Calculated properties

Compound & Symmetry & Method & Result \\
\hline
Ba2MnAu3Sb4 & P-4m2 & r2SCAN+rVV10 & quadrupole coupling size (Mn) 5.45 MHz; highest NQR line (Mn) 1.63 MHz \\
triclinic C$_{17}$H$_{13}$ClN$_4$O & P-1, No. 2 & r2SCAN+rVV10 & quadrupole coupling size (Cl) 69.0 MHz; highest NQR line (Cl) 34.6 MHz \\
hexagonal Y$_6$CoBi$_2$ & P-62m, No. 189 & r2SCAN+rVV10 & quadrupole coupling size (Bi) 62.0 MHz; highest NQR line (Bi) 10.3 MHz \\
orthorhombic LaNiAl$_4$ & Cmcm, No. 63 & r2SCAN & quadrupole coupling size (Ni) 5.31 MHz; highest NQR line (Ni) 2.92 MHz \\